Calculated properties

a Si dangling bond (backed by two C and one N) with added SH near the interface of nitrided SiO2 on 4H-SiC(11-20), 0.7 Å into the 4H-SiC from interface 2; HSE06 hybrid DFT (remark: one site in one model; shallow levels aren't counted; a lower structure may be missing); charge state stable throughout the bandgap of 4H-SiC 0.00 e